Simulation summary

zircon-type HfSiO4, substitutional phosphorus on the silicon site next to a hafnium monovacancy / PBE0 (remark: P_Si–v_Hf(-5) may not be converged; P_Si–v_Hf can rearrange into a lower defect; v_Hf(-4) may not be converged) / association energy (positive if bound) for (P_{Si}–V_{Hf})[5-] from P_{Si}[-] + V_{Hf}[4-] 0.08 eV